{"formula": "HfZrSe6", "sg": "P-1", "xc": "MS1", "remark": "doubtful: it includes the strain energy of another functional's geometry", "formation energy [eV/atom]": -1.08}
{"formula": "Sr3Cr2O8", "sg": "C2", "case": "(100) surface plane, film thickness 8.6 Å", "xc": "DFT-HSE06", "ionization potential [eV]": 4.87}
{"formula": "InCdTiCl6", "sg": "P312", "xc": "HSEsol", "electron effective mass [m_e]": 2.22}
{"formula": "HfTaSe2Te2", "sg": "C2/m", "xc": "MS-B86bl", "density of states within about 0.4 eV of the Fermi level [states/eV per atom]": 0.453}
{"formula": "PtNi2Cu3", "sg": "Cm", "case": "(010) surface plane, film thickness 6.5 Å", "xc": "DFT-PBEsol", "mean distance to the nearest neighbour [Å]": 2.426, "distance between the film's outermost nuclei [Å]": 5.151, "shortest distance between two atoms [Å]": 2.375}
{"formula": "Hf3VS2Se6", "sg": "Cm", "case": "two-dimensional crystal, 2-layer-thick film", "xc": "rVV10", "work function [eV]": 5.73}
{"formula": "Nb2MoVS8", "sg": "P-6m2", "case": "Se substituting for S (site 2 of 4), 1 in 24", "xc": "r2SCAN+D3(BJ)", "density of states within about 0.4 eV of the Fermi level [states/eV per atom]": 0.285, "spin polarisation near the Fermi level [%]": -35.22, "net spin moment of the cell [μB]": 7.589, "largest spin moment on one atom [μB]": 1.008}
{"formula": "Pb2CdSnTe4", "sg": "P4mm", "case": "(110) surface plane, film thickness 12.6 Å", "xc": "DFT-HSE06", "electron affinity [eV]": 4.11}
{"formula": "Cd4ZnSe2Te3", "sg": "R3m", "case": "(11-20) surface plane, film thickness 8.8 Å", "xc": "HSE12", "ionization potential [eV]": 6.15}
{"formula": "Ni2CuAl5", "sg": "R3m", "xc": "EAM (force field)", "remark": "doubtful: it relaxed to a cell whose proportions differ from the given one's by over 8%", "bulk modulus [GPa]": 83}
{"formula": "NpPd2Ge2", "sg": "I4/mmm", "xc": "DFT-PBEsol", "formation energy [eV/atom]": -0.39}
{"formula": "VNiP", "sg": "P-62m", "xc": "AM05", "density of states within about 0.4 eV of the Fermi level [states/eV per atom]": 0.935}
{"formula": "LaNi2BiSb", "sg": "P4/nmm", "xc": "DFT-PBEsol", "density of states within about 0.2 eV of the Fermi level [states/eV per atom]": 0.480}
{"formula": "TaS2", "sg": "R-3m", "case": "Na substituting for Ta, 1 in 8", "xc": "rVV10", "density of states within about 0.4 eV of the Fermi level [states/eV per atom]": 0.416}
{"formula": "Mn5Os", "sg": "P1", "xc": "DFT-HSE06", "remark": "doubtful: it relaxed to a cell whose proportions differ from the given one's by over 8%", "calculated band gap [eV]": 0.00}
{"formula": "NbW3S8", "sg": "Pm", "case": "two-dimensional crystal, 1L", "xc": "r2SCAN+D3(BJ)", "cleavage energy [J/m2]": 0.49}
{"formula": "Ti3Mo3Ge2Si", "sg": "P-62m", "case": "(10-10) surface plane, film thickness 18.1 Å", "xc": "optPBE-vdW", "calculated band gap [eV]": 0.00}
{"formula": "GeSb2Se4", "sg": "Cm", "xc": "HSE03", "calculated band gap [eV]": 0.31}
{"formula": "tetragonal STO", "sg": "I4/mcm", "case": "Rh-on-Sr substitution, site fraction 1/8", "xc": "DFT-HSE06", "lattice constant a [Å]": 5.496, "lattice constant c [Å]": 7.734, "mean distance from the doped site to its 12 nearest neighbours [Å]": 2.734, "change in volume per atom [%]": -1.082}
{"formula": "Zr2InN", "sg": "Cmcm", "case": "(001) surface, 4.6 Å film", "xc": "PET-OMAD-S (machine-learned potential)", "surface energy [J/m2]": 1.34}
{"formula": "magnesium scandium selenide spinel", "xc": "rev-vdW-DF2", "hole mass (harmonic mean over directions) [m_e]": 0.410}
{"formula": "SrSbO2Cl", "sg": "P21/m", "case": "(010) surface plane, film thickness 8.3 Å", "xc": "HSEsol", "remark": "doubtful: it includes the strain energy of another functional's geometry", "surface energy [J/m2]": 0.44}
{"formula": "FePtPdNi5", "sg": "P4/mmm", "case": "Co-on-Ni substitution (next to 4 Fe and 8 Ni), site fraction 1/20", "xc": "DFT-r2SCAN", "substitution energy [eV]": 0.16}
{"formula": "HgInAsSe", "sg": "R3m", "case": "Ti substituting for In, 1 in 7", "xc": "r2SCAN+D3(BJ)", "remark": "doubtful: the run may have ended in a false, metastable or unconverged electronic or spin state", "substitution energy [eV]": 0.00}
{"formula": "Mo6PtGa", "sg": "Pm-3", "xc": "MS-PBEl", "density of states within about 0.4 eV of the Fermi level [states/eV per atom]": 0.671}
{"formula": "HfSn3O8", "sg": "Immm", "case": "neutral O vacancy (site 2 of 3), cell size N_atoms = 24", "xc": "DD-r2SCANH", "calculated widest gap near the Fermi level [eV]": 3.101, "calculated gap between filled and empty levels [eV]": 3.101}
{"formula": "HfTiSnSe5S", "sg": "Cm", "xc": "HSE06+D3", "energy of mixing from HfTiSnS6 and HfTiSnSe6 in the Cm structure [meV/atom]": -3.832}
{"formula": "HfIrGa5", "sg": "P4/mmm", "case": "Ge-on-Ga substitution (12-fold site), dopant: Ge, 20%", "xc": "LDA+SOC", "density of states within about 0.4 eV of the Fermi level [states/eV per atom]": 0.366}
{"formula": "LaIr2B2C", "sg": "I4/mmm", "case": "(100) surface plane, film thickness 9.6 Å", "xc": "rev-vdW-DF2", "calculated band gap [eV]": 0.00}
{"formula": "Mn8Si", "sg": "I4/mmm", "case": "(110) surface, 15.6 Å film", "xc": "DFT-PBEsol", "remark": "doubtful", "density of states within about 0.2 eV of the Fermi level [states/eV per atom]": 1.102, "spin polarisation near the Fermi level [%]": -2.33, "largest spin moment on one atom [μB]": 2.644}
{"formula": "BaSe3 (barium triselenide)", "sg": "Pc", "case": "Bi-on-Se substitution (site 3 of 3), site fraction 1/24", "xc": "DFT-PBEsol", "substitution energy [eV]": 0.79}
{"formula": "Hf4AuZnC2", "sg": "P-6m2", "case": "(11-20) surface plane, film thickness 8.1 Å", "xc": "DFT-r2SCAN", "surface energy [J/m2]": 2.03}